Calculated properties

amorphous oxide with a metal composition of In:Ga:Zn = 2:3:1, O atom (neighbours Ga at 1.88 Å (which has 4 O), In at 2.13 Å (5 O), In at 2.17 Å (6 O); 2.78 Å from the defect) at an O vacancy (charge +2; the missing O was bonded to 2 In, 1 Ga and 1 Zn; nearest metals In at 2.0 Å, Zn at 2.0 Å, In at 2.4 Å, Ga at 2.6 Å and Ga at 3.6 Å), convolved with a 1 eV broadening function, energies calibrated on the observed peak of ZnO; LAK with a full core hole on r2SCAN geometries (remark: not checked against measurements; a learned potential made the glass); σ_peak (O K-edge absorption, 1st of 4 peaks): 0.84 Mb; σ_abs at O K-edge peak 2 of 4: 0.77 Mb; O K-edge absorption cross section at the 3rd of 4 peaks: 0.75 Mb; oxygen K-edge X-ray absorption cross section at peak 4 of 4: 0.39 Mb
bare (111) surface of cubic bixbyite In2O3, surface O atom (bonded to O and 2 In; 1.2 Å below the adsorbate-free surface's top heavy atom) beside reacted F2 (split into 2 × F (on In)), 0.56 nm⁻² coverage; r2SCAN on r2SCAN+rVV10 geometries (remark: other products may be lower; less sure, as electrons probably drifted into a level that the hole pulls down); net Bader charge of the core-ionized oxygen atom, core-hole charge included: -0.45 e
Ru2Al3 [I4/mmm], S migration by the interstitial mechanism, in the fastest direction, within the (001) plane, under 1 bar each of H2S and H2, as if the solution stayed dilute and no compound formed; r2SCAN+rVV10 + harmonic transition-state theory on rescaled r2SCAN geometries and vibrations (remark: not checked against measurements); log10 P (permeability in atoms/m/s, T = 100 °C): -43.9; log10 P (permeability in atoms/m/s, T = 400 °C): -15.8; log10 P (permeability in atoms/m/s, T = 800 °C): -2.7
α-quartz SiO2(0001) with 9.7 geminal silanols per nm², after 6.3 exchanges per nm² of OH for F, one impact of a neutral 25 eV Ar atom, incident along the normal, on a line that passes 0.42 Å from F at the top and 1.70 Å from H 0.1 Å below the top, slab at 0 K, at the moment of the greatest force on the projectile; r2SCAN molecular dynamics (remark: the total energy wasn't well conserved; one trajectory, not a mean); kinetic energy E_kin of the bombarding particle: 11.17 eV
the aqueous equilibrium [WO2(C2HO4)(C2H2O4)(OH)(H2O)] ⇌ [WO2(C2HO4)(C2O4)(H2O)]⁻ + H2O + H⁺, ligand, in any protonation state: oxalate; PBE0-D3(BJ)/SMD//B3LYP-D4 with no outer waters and a literature proton hydration energy (remark: the same calculation in ωB97M-V/SMD missed its lab check; the method's mean absolute error on like measurements is 4.1 log units); −log₁₀ K_a (T = 25 °C): -8.3
gaseous W(OMe)3, name: trimethoxotungsten; binary-encounter-Bethe (BEB) theory on G0W0 levels//ωB97X-D3(BJ) (remark: not checked against measurements); maximum total electron-impact ionization cross section: 21.8 Å²; peak position of the electron-impact ionization cross section: 74 eV
4H-SiC, B–H defect pair (B_C–H_i), quasi-cubic C site, spin moment 1 μB in charge state -1 and 0 μB in charge state -2; DFT-HSE06 (remark: one charge is never the lowest (negative U); the pair isn't bound at some charges; one vibration describes it poorly; from an extrapolated curve; such values missed their lab check); Huang–Rhys factor in charge state -2, starting from the geometry of charge state -1: 16
MoP [P-6m2], W diffusing by the vacancy mechanism, Mo-site substitutional–vacancy pair, vacancy also on the Mo site; PBEsol on r2SCAN geometries (remark: not checked against measurements; a structure wasn't relaxed in its final electronic state; activation energies built on it missed their lab check); barrier to migration parallel to the (001) plane: 4.50 eV; upper bound on the 3D migration barrier: 5.89 eV; E_saddle,max (solute hops) − E_min (solute–vacancy pair): 4.50 eV
amorphous oxide with a metal composition of In:Ga:Zn = 1:2:1, O atom (bonded to 1 In and 2 Ga at 1.92 to 2.07 Å), sample 8, generated by quenching, no defect introduced; DFT-r2SCAN (remark: such values missed their lab check; a learned potential made the glass); oxygen-17 quadrupolar coupling C_Q: 5.34 MHz; asymmetry parameter η of the electric field gradient tensor: 0.39
sapphire (Al2O3), Ir on the Al site (IrAl), charge -3, spin 1/2, about C1 symmetry, nucleus: Al with 6 O at 1.84 to 1.97 Å, 4.44 Å from the atom with the most spin; PBEsol on HSE06 geometries (remark: this charge is never the stable one; the isotropic part lacks core polarization); isotropic component of the aluminum-27 hyperfine interaction: 29.3 MHz; ²⁷Al anisotropic hyperfine constant b (A∥ = a + 2b): 1.59 MHz
interstitial H near the orthorhombic HfO2(100)/amorphous SiO2 interface, 4.0 Å from interface 2 on the orthorhombic HfO2 side, q = +1: bonded to 1 O, q = -2: bonded to 3 Hf; TASK (remark: one site in one model; a metastable level in HSE06; the H stays a proton, with its electrons on the stack's own atoms; the same calculation in HSE06 missed its lab check); ε(+1/0) − E_VBM (orthorhombic HfO2): 4.94 eV; ε(0/-1) − E_VBM (orthorhombic HfO2): 1.67 eV
rhombohedral LaAlO3, Bi on Al's site, net spin 1 μB at charge +1 and 0 μB at charge 0; DD-r2SCAN (remark: one charge is never the lowest (negative U)); total mass-weighted distortion ΔQ (+1/0): 4.25 amu^½ Å; maximum atomic displacement between charge states +1 and 0: 0.35 angstrom
baddeleyite-type HfO2, La–Zr defect pair (LaHf–ZrHf), charge +1, spin 1, about C1 symmetry, nucleus: Hf with 7 O at 2.02 to 2.45 Å, 5.06 Å from the atom with the most spin; DD-PBE0 on HSE06 geometries; Voronoi spin population of the atom: -0.013 electrons
adsorbed Au monomer on compressively strained Cu(110) (1.5%, biaxial); r2SCAN+rVV10; minimum adatom–Cu distance at the TS of the lowest-barrier hop: 2.43 angstrom; vertical distance above the clean surface's outermost atom at the saddle of the minimum-barrier hop: 1.36 angstrom; net Bader charge at the saddle point of the lowest-energy hopping path: -0.39 e; absolute Hirshfeld spin moment of the adatom at the saddle point of the easiest hop: 0.00 μ_B
the gas-phase dissociative electron attachment e⁻ + FeCpCl → FeCp + Cl⁻; CCSD(T)//ωB97X-D3(BJ) (remark: not checked against measurements; a ground state's spin is unsure); thermochemical threshold at 0 K: 1.23 eV
amorphous oxide with a metal composition of In:Ga:Zn = 3:2:1, O atom (bonded to 1 In and 2 Ga; to 2 In and 2 Ga without the defect; 2.29 Å from the defect) at an O vacancy holding two H (charge 0; as two H on metals; the missing O was bonded to 2 In and 2 Ga; nearest metals Ga at 1.6 Å, Ga at 1.9 Å, In at 2.9 Å, In at 3.4 Å and In at 3.5 Å); DFT-r2SCAN (remark: not checked against measurements; a learned potential made the glass; includes a lasting rearrangement of the glass; with the core hole its sign may differ); initial-state O 1s core-level shift (CLS) from the mean O binding energy in the defect-free film: 0.59 eV; initial-state chemical shift of the O 1s XPS binding energy from the same atom's defect-free value: 0.23 eV
amorphous In-Ga-O with In:Ga = 1:2, O atom (bonded to 2 In and 1 Ga; 2.59 Å from the defect) at an O vacancy (charge +2; the missing O was bonded to 2 In and 2 Ga; nearest metals In at 2.0 Å, Ga at 2.3 Å, Ga at 2.4 Å, In at 2.5 Å and In at 3.5 Å); LAK on r2SCAN geometries (remark: such values missed their lab check; a learned potential made the glass); oxygen-17 quadrupolar coupling C_Q: 5.68 MHz
Si3N4 on polar-face GaN, N atom (bonded to 2 Si at 1.73 to 1.76 Å and 1 Ga at 1.98 Å; 0.0 Å from the defect's centre; 1.3 Å into the amorphous Si3N4 from the interface at the Ga face (0001) of GaN) at an N dangling bond (backed by two Si and one Ga) (charge +1; 1.3 Å into the amorphous Si3N4 from the interface at the Ga face (0001) of GaN) in a stack; HSE06 ΔSCF (remark: atoms' shifts narrowly missed their lab check; one small model of the interface; includes a wider rearrangement of the stack); N 1s BE shift vs. the same atom without the defect: -0.99 eV
reaction SiHCl3* → SiCl3* + H* on Si-terminated IrSi(011) (axes b < a < c) precovered with 2.5 CH2CHCH2 per nm², slab area 1.57 × 10⁻¹⁴ cm² per cell; RPBE//rev-vdW-DF2 (remark: the saddle has no imaginary mode on a rigid slab; the reactant is unbound in this method, so this means little); forward barrier E_a,fwd, referenced to the adsorbed reactant: 1.36 eV
amorphous In-Ga-Zn oxide (In:Ga:Zn = 1:4:1), O atom (bonded to 2 Ga and 1 Zn; 3.11 Å from the defect) at an O vacancy (charge 0; the missing O was bonded to 3 Ga and 1 Zn; nearest metals Ga at 1.4 Å, Ga at 1.8 Å, Ga at 2.4 Å, Zn at 2.5 Å and Ga at 3.7 Å); LAK on r2SCAN geometries (remark: such values missed their lab check; a learned potential made the glass); oxygen-17 quadrupolar coupling C_Q: 3.91 MHz
GaInZnO4 [R3m], Sb on the Zn site (SbZn), ordered model, q = +1, n_def = 1×10²⁰ cm⁻³, without phonon-carrier scattering; r2SCAN + T-matrix and Boltzmann transport (remark: this method missed its lab check on dopants that give free carriers; the defect's scattering is probably a little low; the real, disordered material conducts heat much less well); mean phonon-defect scattering rate τ⁻¹ at a frequency of 0.5 THz: 0.96 ns⁻¹; mean phonon-defect scattering rate τ⁻¹ at a frequency of 1 THz: 45 ns⁻¹
polar orthorhombic (Pca21) Hf0.5Zr0.5O2 with Y on 6.25% of the cation sites and P on 6.25% of the cation sites, stress-free, one quasi-random Hf14Zr14Y2P2O64 cell, single domain, axis 1 the long one and 3 along the polarization as counted from fluorite; DFT (LDA) (remark: not checked against measurements); e31 piezoelectric coefficient: -0.70 C/m2; e32 piezoelectric coefficient: -1.33 C/m2; e15 piezoelectric coefficient: 0.11 C/m2; e24 piezoelectric coefficient: 0.85 C/m2
H-covered AlN(000-1) surface, reaction GaCl(g) + H* → GaHCl* (insertion in a surface bond) at a surface N atom, H atop 3 of 4 outermost atoms, 1.00 nm² lateral cell; r2SCAN+rVV10; length of the newly formed Ga–N bond in the product: 2.05 angstrom; length of the newly formed Ga–H bond in the product: 1.56 angstrom
amorphous Ga-Zn oxide (Ga:Zn = 1:1), O atom (bonded to 1 Ga and 2 Zn; 1.47 Å from the defect) at interstitial H (charge -1; as a hydroxyl; nearest metals Ga at 2.3 Å, Zn at 2.4 Å, Zn at 2.6 Å, Zn at 2.7 Å and Zn at 2.9 Å); LAK on r2SCAN geometries (remark: such values missed their lab check; a learned potential made the glass; metals trap two of the electrons); oxygen-17 quadrupolar coupling C_Q: -4.20 MHz